Computed values

## dried amorphous SiO2, with strained, exposed Si and 1.4 free OH per nm², C atom (in C3H6O; bonded to 3 H and C; 0.2 Å above the adsorbate-free surface's top heavy atom) of reacted acetone (inserted into a surface Si-O bond), coverage 0.69 per nm²
r2SCAN ΔSCF on r2SCAN+rVV10 geometries results
remark: not checked against measurements; one small patch, and a learned potential made the glass; the surface is metastable, as it has a lower form; other products may be lower
core-level C 1s binding-energy shift (relative to C bonded to 3 H and C in gaseous acetone): -0.58 eV
initial-state part of the C 1s shift (relative to C bonded to 3 H and C in gaseous acetone): 0.34 eV
final-state (screening) part of the C 1s shift (relative to C bonded to 3 H and C in gaseous acetone): -0.92 eV

## gas-phase reaction MgCp2(AsH3) → MgCp2 + AsH3
ωB97M-V//PBE0-D3(BJ) results
remark: not checked against measurements; a ligand is only loosely held
DH_298 (bond dissociation enthalpy): 6.9 kJ/mol
ΔG (298 K, 1 bar): -19 kJ/mol
ΔG (500 K, 1 bar): -40 kJ/mol
ΔG (700 K, 1 bar): -60 kJ/mol

## Na2Si2O5 in the amorphous state, reaction Na-O + H2O → Na-OH + H-O of one molecule with one Na-O bond, at one 2.2 Å bond picked for a low transition state and for a low product, with the attacked Na bonded to 3 O, and the leaving O to 1 Si and 2 Na at angles of 87° and 145° to the bond, with the molecule beside it, before it reacts
r2SCAN+rVV10 results
remark: a learned potential made the glass; other bonds change too
attacked-Na Bader charge: 0.89 e
net Bader charge on the departing O: -1.58 e
QTAIM charge of the molecule's O atom: -1.35 e
Bader effective charge of the H atom that undergoes transfer: 0.66 e

## SiF2(ads) → SiF(ads) + F(ads) on Si-terminated IrSi(011) (axes b < a < c)
harmonic transition-state theory on RPBE//rev-vdW-DF2 results
log10 of the forward rate constant in s⁻¹ at 200 °C: 7.8
log10 of the forward rate constant in s⁻¹ at 300 °C: 8.6
log10 of the forward rate constant in s⁻¹ at 400 °C: 9.2
base-10 logarithm of the per-site reverse rate constant in s⁻¹ at 300 °C and unit coverages: 8.3
log10 of the reactive sticking coefficient at 300 °C: 0.0

## titanium monosilicide (space group Pnma, No. 62), Si excess of 0.2 at.%
r2SCAN + dilute-defect thermodynamics results
remark: this method missed its lab check on diffusion in compounds; a lower path may exist
effective activation energy for diffusion along c via the Si antisite-vacancy pair at 300 °C (formation + migration): 2.91 eV

## formation of SiH2Cl* and Cl* from SiH2Cl2* on the Co/Si-terminated CoSi(100) slab with Co preadsorbed at an areal density of 20.5 nm⁻², in-plane cell area 1.17 nm²
harmonic transition-state theory on r2SCAN+rVV10//rev-vdW-DF2 results
remark: the same calculation in rev-vdW-DF2 missed its lab check on clean surfaces' barriers; the energy of spin polarization is rev-vdW-DF2's; the saddle is mainly another motion than the bond's breaking; the slab's lower magnetic state isn't used; further bonds break past the saddle
log10 of the reactive sticking coefficient at 300 °C: 0.0

## the reaction WH(Cp)* → WH* + (Cp)* on W(110)
rev-vdW-DF2 results
stretched W-C bond length in the TS geometry (bond breaking): 3.48 angstrom
magnitude of the TS imaginary frequency with the slab atoms held fixed: 132 cm⁻¹
net charge on the adsorbate at the saddle point (Bader partitioning): -1.44 e
change in forward activation energy on including zero-point energy: -0.12 eV

## Si–Si cleavage in SiH3-SiH3 (Si cluster model, etching species: H3PO4, solvent: water), microsolvated by 3 additional H2O, c(etchant) = 1 mol/L, direct path without an adduct
LC-ωPBE-D3(BJ)/SMD//B3LYP-D4 results
remark: this method missed its lab check
largest free energy barrier at 25 °C measured from the reactants or any preceding minimum: 143.1 kJ/mol
log10 k (Eyring, per bond, k in s⁻¹, 25 °C, 1 M etchant): -12.3

## Si(100)-(2×1), with one H on each dimer atom, O atom (in C3H6O2; bonded to H and C) of reacted EtCOOH (inserted into a surface Si-Si bond), coverage 0.85 per nm²
PBEsol ΔSCF on r2SCAN+rVV10 geometries results
remark: not checked against measurements; other products may be lower
core-level O 1s binding-energy shift (relative to O bonded to H and C in gaseous EtCOOH): -2.47 eV

## gas-phase reaction WF6 + Si(NH2)(OSiH3)3 → W(NHSi(OSiH3)3)F5 + HF, second reactant: a molecular model of an amino group on oxide; surface modeled: silicon oxynitride
ωB97X-D3(BJ) results
entropy of activation at 298 K and 1 bar (singlet pathway, from separated reactants): -196.7 J/(mol K)
change in zero-point energy on going from the free reactants to the singlet transition state: 3.0 kJ/mol

## gas-phase dissociative electron attachment e⁻ + SiCl(OEt) → Si(OEt) + Cl⁻
r2SCAN-D4//ωB97X-D3(BJ) results
remark: not checked against measurements
thermochemical threshold at 0 K: 1.05 eV

## adsorbed Si atom on Ru(0001)
rev-vdW-DF2 results
remark: this method missed its lab check
E_f (vs. SiH4(g), H2(g)): -1.25 eV

## polar Pca2₁ phase of Hf0.5Zr0.5O2 with 6.25 cat.% Sc and compensating vacancies on 1.56% of O sites, biaxially strained (-1%) (001) film, single Hf15Zr15Sc2O63 SQS, coherent polarization reversal through the tetragonal structure
LDA results
remark: the same calculation in r2SCAN+rVV10 missed its lab check; real films switch at far lower fields
intrinsic coercive field from max. dE/dP along the path, forward switching: 11.0 MV/cm
intrinsic coercive field from max. dE/dP along the path, backward switching: 10.6 MV/cm

## two-atom system of uncharged Ni and In in free space, lowest-energy electronic solution found, vs. two non-interacting atoms
scalar-relativistic ωB97M-V results
remark: not checked against measurements
V(r = 1.3 Å): 39.57 eV
V(r = 1.4 Å): 24.95 eV
V(r = 1.5 Å): 15.45 eV
V(r = 1.6 Å): 9.350 eV
V(r = 1.8 Å): 2.915 eV
V(r = 2 Å): -0.031 eV

## CF3 on bare alpha-Al2O3(0001), molecular adsorption, coverage 0.73 nm⁻²
r2SCAN+rVV10 results
Bader charge on the adsorbate (net, positive for electron loss): -0.02 e
adsorption-induced vacuum level shift: -0.38 eV
unsigned net spin moment of the adsorbate by Hirshfeld population analysis: 0.99 μ_B

## SiH3SiH* → SiH3* + SiH* on Si-terminated C54-TiSi2(111)
harmonic transition-state theory on r2SCAN+rVV10//rev-vdW-DF2 results
remark: the same calculation in rev-vdW-DF2 missed its lab check on barriers; the saddle has no imaginary mode on a rigid slab
log10 of the forward rate constant in s⁻¹ at 200 °C: 9.1
log10 of the forward rate constant in s⁻¹ at 300 °C: 9.6
log10 of the forward rate constant in s⁻¹ at 400 °C: 9.8
base-10 logarithm of the per-site reverse rate constant in s⁻¹ at 300 °C and unit coverages: 10.2

## MgAl2O4 in the amorphous state, reaction Mg-O + H2O → Mg-OH + H-O of one molecule with one Mg-O bond, attack at Mg in 5-fold O coordination, breaking a typical 2.08 Å bond to O, which has 1 Al and 3 Mg nearest neighbors and bond angles of 89°, 109° and 128° with that bond
r2SCAN on r2SCAN+rVV10 geometries results
remark: not checked against measurements; a learned potential made the glass; other bonds change too; the search is unsure in glasses with a metal
energy of the pre-reaction complex relative to the gas-phase molecule and the bare glass: 0.61 eV

## the reaction H2* → 2 H* on Rh(111) precovered with 4.0 Cl per nm², 1.01 nm² cell
harmonic transition-state theory on r2SCAN+rVV10//rev-vdW-DF2 results
remark: the same calculation in rev-vdW-DF2 missed its lab check on clean surfaces' barriers; the slab's lower magnetic state isn't used
base-10 logarithm of the per-site reverse rate constant in s⁻¹ at 300 °C and unit coverages: 10.4
log10 of the reactive sticking probability at 300 °C, assuming no blocking by the layer: 0.0

## interstitial B in the Pt(111) subsurface, 2.1 × 10¹⁴ B atoms/cm², most stable position in the 2.15–4.3 Å depth range
rev-vdW-DF2 results
largest shift in a host atom's position: 0.19 angstrom
elastic energy of the host crystal: 0.58 eV

## formation of PtH(CH3O)(CH3)2 from Pt(CH3)2 and CH3OH by gas-phase oxidative addition
transition-state theory with Eckart tunneling on PW6B95-D3(BJ)//ωB97X-D3(BJ) results
remark: the same calculation in ωB97M-V missed its lab check on rates; may be far slower at low pressure
log10 k_HPL at 100 °C (k in cm³/molecule/s): -24.8
log10 k_HPL at 200 °C (k in cm³/molecule/s): -22.5
log10 k_HPL at 300 °C (k in cm³/molecule/s): -21.0
log10 k_HPL at 400 °C (k in cm³/molecule/s): -19.9

## the gas-phase reaction Al(CH2CHCH2)(CH3)2 → AlH(CH3)2 + CH2CCH2
PBE0-D3(BJ) results
remark: the same calculation in ωB97M-V missed its lab check
298 K enthalpy of reaction: 186.3 kJ/mol
ΔrS at 298 K, 1 bar: 163 J/(mol K)

## clean (111) facet of Cu, inhibitor layer of methoxytrimethylsilane (bound by SiMe3(OMe) → SiC4H11O* + ½ H2), A = 1.48 nm² per cell
rev-vdW-DF2//r2SCAN+rVV10 results
remark: r2SCAN+rVV10 missed its lab check on layers' densities and losses; the full layer is bonded otherwise than a lone molecule; the full layer is unfavourable at 200 °C and 100 Pa; this layer may not form
coverage-dependent reaction energy per added molecule (2 to 2.7 molecules per nm²): 0.25 eV
coverage-dependent reaction energy per added molecule (2.7 to 3.4 molecules per nm²): 1.39 eV

## polar Pca2₁ phase of HfO2 with 6.25 cat.% Gd and compensating vacancies on 1.56% of O sites, fully relaxed, one Hf30Gd2O63 SQS, uniform switching through the tetragonal P4_2/nmc structure
PBEsol results
remark: the same calculation in r2SCAN+rVV10 missed its lab check; the tetragonal structure is distorted; real films switch at far lower fields
intrinsic coercive field from max. dE/dP along the path, forward switching: 15.6 MV/cm
intrinsic coercive field from max. dE/dP along the path, backward switching: 11.4 MV/cm

## hexagonal cadmium selenide, P_Cd
HSE06 results
remark: a further charge may be stable
most positive stable charge: 3 e
lowest stable charge state: 0.00 e

## gas-phase reaction e + CF3Br → CF2Br + F⁺ + 2e
CCSD(T)//ωB97X-D3(BJ) results
thermochemical threshold at 0 K: 22.52 eV

## a-In-Zn-O (cation ratio In:Zn = 1:1), O atom (bonded to 3 In and 1 Zn; 2.80 Å from the defect) at an O vacancy (charge 0; the missing O was bonded to 2 In and 2 Zn; nearest metals Zn at 1.6 Å, In at 2.0 Å, Zn at 2.1 Å, In at 2.3 Å and Zn at 3.4 Å)
LAK on r2SCAN geometries results
remark: such values missed their lab check; a learned potential made the glass; it may ionize in a larger cell
¹⁷O NMR quadrupolar coupling parameter C_Q: -2.62 MHz

## ZrB2 (space group P6/mmm), Mo migration by the vacancy mechanism, on Zr's site, paired with a vacancy of Zr
RPBE on r2SCAN geometries results
remark: not checked against measurements; may not be converged with the cell's size
solute–vacancy binding enthalpy at 0 K (positive when the pair is bound): 0.60 eV

## amorphous indium gallium zinc oxide with an atomic ratio of In:Ga:Zn = 5:1:6, O atom (neighbours In at 2.05 Å (which has 3 O), In at 2.10 Å (6 O), In at 2.19 Å (6 O); 3.58 Å from the defect) at an O vacancy holding one H (charge 0; as H on metal; the missing O was bonded to 2 In and 2 Zn; nearest metals In at 2.0 Å, Zn at 2.0 Å, In at 2.2 Å, Zn at 2.7 Å and Ga at 3.6 Å)
r2SCAN results
remark: a learned potential made the glass; this form is never the stable one in HSE06
Ns↑ − Ns↓ in the atom's PAW sphere: 0.004 electrons
p component of the local spin magnetization in the PAW sphere: 0.067 electrons

## antipolar orthorhombic (Pbca) HfO2 co-doped with 12.5 cat.% La and 12.5 cat.% Ta, fully relaxed, single Hf24La4Ta4O64 SQS
PBEsol results
remark: not checked against measurements
shortest cell edge in the pseudocubic setting: 5.062 angstrom
length of the middle pseudocubic axis: 5.114 angstrom
longest cell edge in the pseudocubic setting: 5.257 angstrom

## the gas-phase dissociative electron attachment e⁻ + CF3CF=CHF → CHF=CF⁻ + CF3, parent molecule: (Z)-1,2,3,3,3-pentafluoropropene
r2SCAN-D4//ωB97X-D3(BJ) results
remark: not checked against measurements
thermochemical threshold at 0 K: 2.56 eV

## free-standing 2H-MoSe2 monolayer with Mn at the Mo site
rev-vdW-DF2 results
remark: such values missed their lab check
transition level ε(-/2-) measured from the VBM: 2.19 eV
transition level ε(-/2-) measured down from the CBM: -0.70 eV
vacuum-aligned ε(-1/-2): -3.34 eV

## gas-phase reaction SbCl2(NEt2) → SbCl2 + NEt2
a collision-limit estimate on ωB97M(2)//PBE0-D3(BJ) results
remark: not checked against measurements
log10 of an upper bound on the high-pressure rate constant in s⁻¹ at 200 °C: -7.5
log10 of an upper bound on the high-pressure rate constant in s⁻¹ at 300 °C: -2.8
log10 of an upper bound on the high-pressure rate constant in s⁻¹ at 400 °C: 0.5